According to r2SCANh, In₂₄Al₈AsP₃₁ [R3m, rhombohedral] has a calculated energy gap including spin-orbit interaction of 2.14 eV, a ρ of 4.29 g cm⁻³ and an energy above the convex hull of competing phases of 12 meV/atom.
According to r2SCAN, the (0 1 0) surface of Sr₇Sn₃O₂ (strontium tin oxide) [Cmmm, orthorhombic] has a surface formation energy of 0.37 J/m2.